First-principles data

gaseous CuCp(OH2), name: aqua(cyclopentadienyl)copper; binary-encounter-Bethe (BEB) theory on G0W0 levels//ωB97X-D3(BJ) (remark: not checked against measurements); rate coefficient for ionization by electron impact (Maxwell–Boltzmann distribution, k_BT_e = 2 eV): 1.2e-15 m³/s; rate coefficient for ionization by electron impact (Maxwell–Boltzmann distribution, k_BT_e = 3 eV): 6.5e-15 m³/s; rate coefficient for ionization by electron impact (Maxwell–Boltzmann distribution, k_BT_e = 5 eV): 3.2e-14 m³/s; rate coefficient for ionization by electron impact (Maxwell–Boltzmann distribution, k_BT_e = 10 eV): 1.4e-13 m³/s
gaseous ZrCl3(NCO), name: trichloro(isocyanato)zirconium; binary-encounter-Bethe (BEB) theory on G0W0 levels//ωB97X-D3(BJ) (remark: not checked against measurements); rate coefficient for ionization by electron impact (Maxwell–Boltzmann distribution, k_BT_e = 2 eV): 2.5e-16 m³/s; rate coefficient for ionization by electron impact (Maxwell–Boltzmann distribution, k_BT_e = 3 eV): 2.7e-15 m³/s; rate coefficient for ionization by electron impact (Maxwell–Boltzmann distribution, k_BT_e = 5 eV): 2.1e-14 m³/s; rate coefficient for ionization by electron impact (Maxwell–Boltzmann distribution, k_BT_e = 10 eV): 1.2e-13 m³/s
gaseous GeI, name: iodogermylidyne radical; binary-encounter-Bethe (BEB) theory on G0W0 levels//ωB97X-D3(BJ) (remark: not checked against measurements); rate coefficient for ionization by electron impact (Maxwell–Boltzmann distribution, k_BT_e = 2 eV): 1e-15 m³/s; rate coefficient for ionization by electron impact (Maxwell–Boltzmann distribution, k_BT_e = 3 eV): 5.9e-15 m³/s; rate coefficient for ionization by electron impact (Maxwell–Boltzmann distribution, k_BT_e = 5 eV): 2.7e-14 m³/s; rate coefficient for ionization by electron impact (Maxwell–Boltzmann distribution, k_BT_e = 10 eV): 1e-13 m³/s
gaseous ZrCl3(hmds), name: (bis(trimethylsilyl)amido)trichlorozirconium; binary-encounter-Bethe (BEB) theory on Hartree-Fock orbitals with an ωB97M-V threshold (remark: not checked against measurements); rate coefficient for ionization by electron impact (Maxwell–Boltzmann distribution, k_BT_e = 2 eV): 5.1e-16 m³/s; rate coefficient for ionization by electron impact (Maxwell–Boltzmann distribution, k_BT_e = 3 eV): 5.2e-15 m³/s; rate coefficient for ionization by electron impact (Maxwell–Boltzmann distribution, k_BT_e = 5 eV): 4.1e-14 m³/s; rate coefficient for ionization by electron impact (Maxwell–Boltzmann distribution, k_BT_e = 10 eV): 2.4e-13 m³/s
gaseous Zr(tBu)Cl3, name: (tert-butyl)trichlorozirconium; binary-encounter-Bethe (BEB) theory on G0W0 levels//ωB97X-D3(BJ) (remark: not checked against measurements); rate coefficient for ionization by electron impact (Maxwell–Boltzmann distribution, k_BT_e = 2 eV): 5.3e-16 m³/s; rate coefficient for ionization by electron impact (Maxwell–Boltzmann distribution, k_BT_e = 3 eV): 4.9e-15 m³/s; rate coefficient for ionization by electron impact (Maxwell–Boltzmann distribution, k_BT_e = 5 eV): 3.4e-14 m³/s; rate coefficient for ionization by electron impact (Maxwell–Boltzmann distribution, k_BT_e = 10 eV): 1.8e-13 m³/s
gaseous In(O)H, name: hydridooxoindium; binary-encounter-Bethe (BEB) theory on G0W0 levels//ωB97X-D3(BJ) (remark: not checked against measurements); rate coefficient for ionization by electron impact (Maxwell–Boltzmann distribution, k_BT_e = 2 eV): 3e-16 m³/s; rate coefficient for ionization by electron impact (Maxwell–Boltzmann distribution, k_BT_e = 3 eV): 2.1e-15 m³/s; rate coefficient for ionization by electron impact (Maxwell–Boltzmann distribution, k_BT_e = 5 eV): 1.1e-14 m³/s; rate coefficient for ionization by electron impact (Maxwell–Boltzmann distribution, k_BT_e = 10 eV): 5.2e-14 m³/s
gaseous SnO, name: tin monoxide; binary-encounter-Bethe (BEB) theory on Hartree-Fock orbitals with an ωB97M-V threshold (remark: not checked against measurements; its ionization threshold is unsure); rate coefficient for ionization by electron impact (Maxwell–Boltzmann distribution, k_BT_e = 2 eV): 2.8e-16 m³/s; rate coefficient for ionization by electron impact (Maxwell–Boltzmann distribution, k_BT_e = 3 eV): 2e-15 m³/s
gaseous Bi(SiH3)2, name: bis(silyl)bismuth; binary-encounter-Bethe (BEB) theory on G0W0 levels//ωB97X-D3(BJ) (remark: not checked against measurements); rate coefficient for ionization by electron impact (Maxwell–Boltzmann distribution, k_BT_e = 2 eV): 9.9e-16 m³/s; rate coefficient for ionization by electron impact (Maxwell–Boltzmann distribution, k_BT_e = 3 eV): 6.4e-15 m³/s; rate coefficient for ionization by electron impact (Maxwell–Boltzmann distribution, k_BT_e = 5 eV): 3.3e-14 m³/s; rate coefficient for ionization by electron impact (Maxwell–Boltzmann distribution, k_BT_e = 10 eV): 1.4e-13 m³/s
gaseous PhPO3H2, name: phenylphosphonic acid; binary-encounter-Bethe (BEB) theory on G0W0 levels//ωB97X-D3(BJ) (remark: not checked against measurements); rate coefficient for ionization by electron impact (Maxwell–Boltzmann distribution, k_BT_e = 2 eV): 4.7e-16 m³/s; rate coefficient for ionization by electron impact (Maxwell–Boltzmann distribution, k_BT_e = 3 eV): 3.9e-15 m³/s; rate coefficient for ionization by electron impact (Maxwell–Boltzmann distribution, k_BT_e = 5 eV): 2.6e-14 m³/s; rate coefficient for ionization by electron impact (Maxwell–Boltzmann distribution, k_BT_e = 10 eV): 1.4e-13 m³/s
gaseous WO(NH2)2, name: diamidooxotungsten; binary-encounter-Bethe (BEB) theory on G0W0 levels//ωB97X-D3(BJ) (remark: not checked against measurements); rate coefficient for ionization by electron impact (Maxwell–Boltzmann distribution, k_BT_e = 2 eV): 1.2e-15 m³/s; rate coefficient for ionization by electron impact (Maxwell–Boltzmann distribution, k_BT_e = 3 eV): 5.7e-15 m³/s; rate coefficient for ionization by electron impact (Maxwell–Boltzmann distribution, k_BT_e = 5 eV): 2.6e-14 m³/s; rate coefficient for ionization by electron impact (Maxwell–Boltzmann distribution, k_BT_e = 10 eV): 1.1e-13 m³/s
gaseous P2, name: diphosphorus; binary-encounter-Bethe (BEB) theory on G0W0 levels//ωB97X-D3(BJ) (remark: not checked against measurements); rate coefficient for ionization by electron impact (Maxwell–Boltzmann distribution, k_BT_e = 2 eV): 3.4e-16 m³/s; rate coefficient for ionization by electron impact (Maxwell–Boltzmann distribution, k_BT_e = 3 eV): 2.7e-15 m³/s; rate coefficient for ionization by electron impact (Maxwell–Boltzmann distribution, k_BT_e = 5 eV): 1.5e-14 m³/s; rate coefficient for ionization by electron impact (Maxwell–Boltzmann distribution, k_BT_e = 10 eV): 6.9e-14 m³/s
gaseous IrCl3(OH), name: trichloro(hydroxo)iridium; binary-encounter-Bethe (BEB) theory on Hartree-Fock orbitals with an ωB97M-V threshold (remark: not checked against measurements; its ionization threshold is unsure); rate coefficient for ionization by electron impact (Maxwell–Boltzmann distribution, k_BT_e = 2 eV): 1.9e-16 m³/s; rate coefficient for ionization by electron impact (Maxwell–Boltzmann distribution, k_BT_e = 3 eV): 2e-15 m³/s
gaseous iPr, name: isopropyl radical; binary-encounter-Bethe (BEB) theory on G0W0 levels//ωB97X-D3(BJ) (remark: not checked against measurements); rate coefficient for ionization by electron impact (Maxwell–Boltzmann distribution, k_BT_e = 2 eV): 3e-16 m³/s; rate coefficient for ionization by electron impact (Maxwell–Boltzmann distribution, k_BT_e = 3 eV): 2e-15 m³/s; rate coefficient for ionization by electron impact (Maxwell–Boltzmann distribution, k_BT_e = 5 eV): 1.2e-14 m³/s; rate coefficient for ionization by electron impact (Maxwell–Boltzmann distribution, k_BT_e = 10 eV): 6.2e-14 m³/s
gaseous GeH3(NH2), name: aminogermane; binary-encounter-Bethe (BEB) theory on G0W0 levels//ωB97X-D3(BJ) (remark: not checked against measurements); rate coefficient for ionization by electron impact (Maxwell–Boltzmann distribution, k_BT_e = 2 eV): 1.8e-16 m³/s; rate coefficient for ionization by electron impact (Maxwell–Boltzmann distribution, k_BT_e = 3 eV): 1.6e-15 m³/s; rate coefficient for ionization by electron impact (Maxwell–Boltzmann distribution, k_BT_e = 5 eV): 1.1e-14 m³/s; rate coefficient for ionization by electron impact (Maxwell–Boltzmann distribution, k_BT_e = 10 eV): 5.5e-14 m³/s
gaseous NiCl, name: nickel monochloride; binary-encounter-Bethe (BEB) theory on Hartree-Fock orbitals with an ωB97M-V threshold (remark: not checked against measurements; its ionization threshold is unsure; an electronic state is unsure); rate coefficient for ionization by electron impact (Maxwell–Boltzmann distribution, k_BT_e = 2 eV): 2.9e-16 m³/s; rate coefficient for ionization by electron impact (Maxwell–Boltzmann distribution, k_BT_e = 3 eV): 2.1e-15 m³/s
gaseous NEt3, name: triethylamine; binary-encounter-Bethe (BEB) theory on G0W0 levels//ωB97X-D3(BJ) (remark: not checked against measurements); rate coefficient for ionization by electron impact (Maxwell–Boltzmann distribution, k_BT_e = 2 eV): 4.9e-16 m³/s; rate coefficient for ionization by electron impact (Maxwell–Boltzmann distribution, k_BT_e = 3 eV): 3.8e-15 m³/s; rate coefficient for ionization by electron impact (Maxwell–Boltzmann distribution, k_BT_e = 5 eV): 2.5e-14 m³/s; rate coefficient for ionization by electron impact (Maxwell–Boltzmann distribution, k_BT_e = 10 eV): 1.4e-13 m³/s
gaseous Li(dmae), name: (2-dimethylaminoethoxo)lithium; binary-encounter-Bethe (BEB) theory on G0W0 levels//ωB97X-D3(BJ) (remark: not checked against measurements); rate coefficient for ionization by electron impact (Maxwell–Boltzmann distribution, k_BT_e = 2 eV): 8.3e-16 m³/s; rate coefficient for ionization by electron impact (Maxwell–Boltzmann distribution, k_BT_e = 3 eV): 5.1e-15 m³/s; rate coefficient for ionization by electron impact (Maxwell–Boltzmann distribution, k_BT_e = 5 eV): 2.8e-14 m³/s; rate coefficient for ionization by electron impact (Maxwell–Boltzmann distribution, k_BT_e = 10 eV): 1.3e-13 m³/s
gaseous SiMe(OMe)3, name: trimethoxy(methyl)silane; binary-encounter-Bethe (BEB) theory on G0W0 levels//ωB97X-D3(BJ) (remark: not checked against measurements); rate coefficient for ionization by electron impact (Maxwell–Boltzmann distribution, k_BT_e = 2 eV): 2.8e-16 m³/s; rate coefficient for ionization by electron impact (Maxwell–Boltzmann distribution, k_BT_e = 3 eV): 2.8e-15 m³/s; rate coefficient for ionization by electron impact (Maxwell–Boltzmann distribution, k_BT_e = 5 eV): 2.1e-14 m³/s; rate coefficient for ionization by electron impact (Maxwell–Boltzmann distribution, k_BT_e = 10 eV): 1.2e-13 m³/s
gaseous BBrI2, name: bromodiiodoborane; binary-encounter-Bethe (BEB) theory on G0W0 levels//ωB97X-D3(BJ) (remark: not checked against measurements); rate coefficient for ionization by electron impact (Maxwell–Boltzmann distribution, k_BT_e = 2 eV): 7.6e-16 m³/s; rate coefficient for ionization by electron impact (Maxwell–Boltzmann distribution, k_BT_e = 3 eV): 5.7e-15 m³/s; rate coefficient for ionization by electron impact (Maxwell–Boltzmann distribution, k_BT_e = 5 eV): 3.3e-14 m³/s; rate coefficient for ionization by electron impact (Maxwell–Boltzmann distribution, k_BT_e = 10 eV): 1.5e-13 m³/s
gaseous GeH2(AsH3), name: (arsine)dihydridogermanium; binary-encounter-Bethe (BEB) theory on G0W0 levels//ωB97X-D3(BJ) (remark: not checked against measurements); rate coefficient for ionization by electron impact (Maxwell–Boltzmann distribution, k_BT_e = 2 eV): 7.8e-16 m³/s; rate coefficient for ionization by electron impact (Maxwell–Boltzmann distribution, k_BT_e = 3 eV): 4.8e-15 m³/s; rate coefficient for ionization by electron impact (Maxwell–Boltzmann distribution, k_BT_e = 5 eV): 2.4e-14 m³/s; rate coefficient for ionization by electron impact (Maxwell–Boltzmann distribution, k_BT_e = 10 eV): 1e-13 m³/s
gaseous IrCl, name: iridium monochloride; binary-encounter-Bethe (BEB) theory on G0W0 levels//ωB97X-D3(BJ) (remark: not checked against measurements); rate coefficient for ionization by electron impact (Maxwell–Boltzmann distribution, k_BT_e = 2 eV): 5.8e-16 m³/s; rate coefficient for ionization by electron impact (Maxwell–Boltzmann distribution, k_BT_e = 3 eV): 4e-15 m³/s; rate coefficient for ionization by electron impact (Maxwell–Boltzmann distribution, k_BT_e = 5 eV): 2.2e-14 m³/s; rate coefficient for ionization by electron impact (Maxwell–Boltzmann distribution, k_BT_e = 10 eV): 9.4e-14 m³/s
gaseous SbCl3(NH3), name: amminetrichloroantimony; binary-encounter-Bethe (BEB) theory on G0W0 levels//ωB97X-D3(BJ) (remark: not checked against measurements); rate coefficient for ionization by electron impact (Maxwell–Boltzmann distribution, k_BT_e = 2 eV): 5e-16 m³/s; rate coefficient for ionization by electron impact (Maxwell–Boltzmann distribution, k_BT_e = 3 eV): 4.3e-15 m³/s; rate coefficient for ionization by electron impact (Maxwell–Boltzmann distribution, k_BT_e = 5 eV): 2.8e-14 m³/s; rate coefficient for ionization by electron impact (Maxwell–Boltzmann distribution, k_BT_e = 10 eV): 1.4e-13 m³/s
gaseous VO(OiPr), name: isopropoxooxovanadium; binary-encounter-Bethe (BEB) theory on Hartree-Fock orbitals with an ωB97M-V threshold (remark: not checked against measurements; its ionization threshold is unsure); rate coefficient for ionization by electron impact (Maxwell–Boltzmann distribution, k_BT_e = 2 eV): 2.9e-16 m³/s
gaseous RuMeF, name: fluoro(methyl)ruthenium; binary-encounter-Bethe (BEB) theory on G0W0 levels//ωB97X-D3(BJ) (remark: not checked against measurements); rate coefficient for ionization by electron impact (Maxwell–Boltzmann distribution, k_BT_e = 2 eV): 2.8e-16 m³/s; rate coefficient for ionization by electron impact (Maxwell–Boltzmann distribution, k_BT_e = 3 eV): 2.2e-15 m³/s; rate coefficient for ionization by electron impact (Maxwell–Boltzmann distribution, k_BT_e = 5 eV): 1.4e-14 m³/s; rate coefficient for ionization by electron impact (Maxwell–Boltzmann distribution, k_BT_e = 10 eV): 7.1e-14 m³/s
gaseous PO(OMe), name: methoxooxophosphorus; binary-encounter-Bethe (BEB) theory on G0W0 levels//ωB97X-D3(BJ) (remark: not checked against measurements); rate coefficient for ionization by electron impact (Maxwell–Boltzmann distribution, k_BT_e = 2 eV): 1.1e-16 m³/s; rate coefficient for ionization by electron impact (Maxwell–Boltzmann distribution, k_BT_e = 3 eV): 1.2e-15 m³/s; rate coefficient for ionization by electron impact (Maxwell–Boltzmann distribution, k_BT_e = 5 eV): 9e-15 m³/s; rate coefficient for ionization by electron impact (Maxwell–Boltzmann distribution, k_BT_e = 10 eV): 5.4e-14 m³/s
gaseous Al(CF3), name: (trifluoromethyl)aluminium; binary-encounter-Bethe (BEB) theory on G0W0 levels//ωB97X-D3(BJ) (remark: not checked against measurements); rate coefficient for ionization by electron impact (Maxwell–Boltzmann distribution, k_BT_e = 2 eV): 2.4e-16 m³/s; rate coefficient for ionization by electron impact (Maxwell–Boltzmann distribution, k_BT_e = 3 eV): 1.7e-15 m³/s; rate coefficient for ionization by electron impact (Maxwell–Boltzmann distribution, k_BT_e = 5 eV): 1e-14 m³/s; rate coefficient for ionization by electron impact (Maxwell–Boltzmann distribution, k_BT_e = 10 eV): 5.1e-14 m³/s
gaseous Ni(PMe3), name: (trimethylphosphine)nickel; binary-encounter-Bethe (BEB) theory on G0W0 levels//ωB97X-D3(BJ) (remark: not checked against measurements; a ground state's spin is unsure); rate coefficient for ionization by electron impact (Maxwell–Boltzmann distribution, k_BT_e = 2 eV): 2.9e-15 m³/s; rate coefficient for ionization by electron impact (Maxwell–Boltzmann distribution, k_BT_e = 3 eV): 1.2e-14 m³/s; rate coefficient for ionization by electron impact (Maxwell–Boltzmann distribution, k_BT_e = 5 eV): 4.5e-14 m³/s; rate coefficient for ionization by electron impact (Maxwell–Boltzmann distribution, k_BT_e = 10 eV): 1.7e-13 m³/s
gaseous SiH(OMe)2, name: hydridodimethoxosilicon; binary-encounter-Bethe (BEB) theory on G0W0 levels//ωB97X-D3(BJ) (remark: not checked against measurements); rate coefficient for ionization by electron impact (Maxwell–Boltzmann distribution, k_BT_e = 2 eV): 3.8e-16 m³/s; rate coefficient for ionization by electron impact (Maxwell–Boltzmann distribution, k_BT_e = 3 eV): 2.7e-15 m³/s; rate coefficient for ionization by electron impact (Maxwell–Boltzmann distribution, k_BT_e = 5 eV): 1.6e-14 m³/s; rate coefficient for ionization by electron impact (Maxwell–Boltzmann distribution, k_BT_e = 10 eV): 8.6e-14 m³/s
gaseous NbEtCl4, name: tetrachloro(ethyl)niobium; binary-encounter-Bethe (BEB) theory on G0W0 levels//ωB97X-D3(BJ) (remark: not checked against measurements); rate coefficient for ionization by electron impact (Maxwell–Boltzmann distribution, k_BT_e = 2 eV): 4.6e-16 m³/s; rate coefficient for ionization by electron impact (Maxwell–Boltzmann distribution, k_BT_e = 3 eV): 4.4e-15 m³/s; rate coefficient for ionization by electron impact (Maxwell–Boltzmann distribution, k_BT_e = 5 eV): 3.2e-14 m³/s; rate coefficient for ionization by electron impact (Maxwell–Boltzmann distribution, k_BT_e = 10 eV): 1.7e-13 m³/s
gaseous Zr(OMe)4(SMe2), name: (dimethyl sulfide)tetramethoxozirconium; binary-encounter-Bethe (BEB) theory on Hartree-Fock orbitals with an ωB97M-V threshold (remark: not checked against measurements); rate coefficient for ionization by electron impact (Maxwell–Boltzmann distribution, k_BT_e = 2 eV): 5.9e-16 m³/s; rate coefficient for ionization by electron impact (Maxwell–Boltzmann distribution, k_BT_e = 3 eV): 4.9e-15 m³/s; rate coefficient for ionization by electron impact (Maxwell–Boltzmann distribution, k_BT_e = 5 eV): 3.4e-14 m³/s; rate coefficient for ionization by electron impact (Maxwell–Boltzmann distribution, k_BT_e = 10 eV): 1.9e-13 m³/s
gaseous V(NEtMe)2, name: bis(ethylmethylamido)vanadium; binary-encounter-Bethe (BEB) theory on G0W0 levels//ωB97X-D3(BJ) (remark: not checked against measurements); rate coefficient for ionization by electron impact (Maxwell–Boltzmann distribution, k_BT_e = 2 eV): 1.8e-15 m³/s; rate coefficient for ionization by electron impact (Maxwell–Boltzmann distribution, k_BT_e = 3 eV): 9.9e-15 m³/s; rate coefficient for ionization by electron impact (Maxwell–Boltzmann distribution, k_BT_e = 5 eV): 4.9e-14 m³/s; rate coefficient for ionization by electron impact (Maxwell–Boltzmann distribution, k_BT_e = 10 eV): 2.2e-13 m³/s
gaseous Ge(OH)4, name: tetrahydroxygermane; binary-encounter-Bethe (BEB) theory on G0W0 levels//ωB97X-D3(BJ) (remark: not checked against measurements); rate coefficient for ionization by electron impact (Maxwell–Boltzmann distribution, k_BT_e = 2 eV): 9.3e-17 m³/s; rate coefficient for ionization by electron impact (Maxwell–Boltzmann distribution, k_BT_e = 3 eV): 1.1e-15 m³/s; rate coefficient for ionization by electron impact (Maxwell–Boltzmann distribution, k_BT_e = 5 eV): 9.3e-15 m³/s; rate coefficient for ionization by electron impact (Maxwell–Boltzmann distribution, k_BT_e = 10 eV): 5.9e-14 m³/s